| formula | symmetry | system | functional | electron affinity χ [eV] |
|---|---|---|---|---|
| HfTi2Ni4Sb4 | I-42m | (001) surface, ending in HfSb2 over 2 Ni, from the bulk band edges | DFT (r2SCAN) | 3.95 |